Calculated properties

DFT-HSE06 run on Sc₂TiZn₆ in P6/mmm (remark: doubtful: it includes the strain energy of another functional's geometry) finished: formation energy per atom = -0.30 eV per atom
DFT-HSE06 run on CrNbO₆Sr₂ in Fm3̄m (remark: not the ground state) finished: formation energy per atom = -2.97 eV per atom
SevenNet-0 (machine-learned potential) run on Bi₂O₆ScY in P1 finished: formation energy per atom = -2.40 eV per atom
MS-PBEl run on Ag₂GeO₃ in Cmc2₁ (remark: doubtful: it includes the strain energy of another functional's geometry) finished: formation energy per atom = -0.76 eV per atom
SCAN run on LuCl2Br in C2/m (remark: doubtful: it includes the strain energy of another functional's geometry) finished: formation energy per atom = -2.44 eV per atom
WC run on Sn₂Te₅ in C2/m (remark: doubtful: it includes the strain energy of another functional's geometry) finished: formation energy per atom = -0.06 eV per atom
vdW-DF-C09 run on Co₂NiSi₅V in P3m1 (remark: doubtful: it includes the strain energy of another functional's geometry) finished: formation energy per atom = -0.47 eV per atom
DFT (LDA) run on Mg12PdIn3 in P4/mmm (remark: doubtful: it includes the strain energy of another functional's geometry) finished: formation energy per atom = -0.16 eV per atom
DFT (LDA) run on Ir₂LaSbSn in P4/nmm (remark: doubtful: it includes the strain energy of another functional's geometry) finished: formation energy per atom = -0.65 eV per atom
r2SCAN+SOC run on IrSiY in Pnma (remark: doubtful: it includes the strain energy of another functional's geometry) finished: formation energy per atom = -1.15 eV per atom
vdW-DF-cx run on K₂S₄SrZn₂ in C2/m (remark: doubtful: it includes the strain energy of another functional's geometry) finished: formation energy per atom = -1.34 eV per atom
DFT-PBEsol run on C₄Nb₃Sc₂ in C2/m finished: formation energy per atom = -0.72 eV per atom
r2SCAN+D3(BJ) run on TaNbSn2S4Se4 in P-1 finished: formation energy per atom = -0.76 eV per atom
DFT-PBEsol run on Cu₅Ge₂Mn in Amm2 (remark: not the ground state) finished: formation energy per atom = 0.01 eV per atom
DFT-HSE06 run on Cl₄Mo in C2/m (remark: doubtful: it includes the strain energy of another functional's geometry) finished: formation energy per atom = -0.90 eV per atom [lab value: formation enthalpy = -504.2 kJ/mol (monoclinic, 298 K)]
DFT-PBEsol run on Ag₃Co₂Cu in P3m1 finished: formation energy per atom = 0.33 eV per atom
MS-PBEl run on AgSe₃Ta in Cmcm (remark: doubtful: it includes the strain energy of another functional's geometry) finished: formation energy per atom = -0.45 eV per atom
DFT-PBEsol run on CaO₆PbSn₂ in Amm2 finished: formation energy per atom = -1.82 eV per atom
HSE06+D3(BJ) run on Sc4C2F3 in P-3m1 (remark: doubtful: it includes the strain energy of another functional's geometry) finished: formation energy per atom = -2.26 eV per atom
vdW-DF3-opt2 run on AsSc₄Te₃ in I4/mmm (remark: doubtful: it includes the strain energy of another functional's geometry) finished: formation energy per atom = -1.23 eV per atom
MACE-MPA-0 (machine-learned potential) run on Ag₅Ba₃ in Cmcm finished: formation energy per atom = -0.29 eV per atom
DFT-r2SCAN run on Ag₃Ti₄ in I4/mmm finished: formation energy per atom = -0.06 eV per atom
DFT-HSE06 run on Pd₂Se₂Y₇ in Imm2 (remark: doubtful: it includes the strain energy of another functional's geometry) finished: formation energy per atom = -1.12 eV per atom
r2SCAN+D3(BJ) run on Zr3TiSe8 in R-3m finished: formation energy per atom = -1.48 eV per atom